formula & case & functional & remark & shortest Hf-O bond distance [Å] & maximum Hf–O bond length [Å] & shortest Hf-F bond distance [Å] & maximum Hf–F bond length [Å] & length of the Hf-F bond to the adsorbed species [Å] \\
\hline
fluorinated monoclinic HfO2(001), with 7.6 bridging F per nm² & surface Hf atom (bonded to 4 O and 2 F, and to F of the adsorbate; 1.0 Å below the adsorbate-free surface's top heavy atom) beside intact adsorbed ClF3, coverage 0.95 per nm² & r2SCAN+rVV10 & one of several forms of this termination; the surface is metastable, as it has a lower form; at best metastable, as a reacted form is lower & 1.94 & 2.23 & 2.09 & 2.15 & 2.24 \\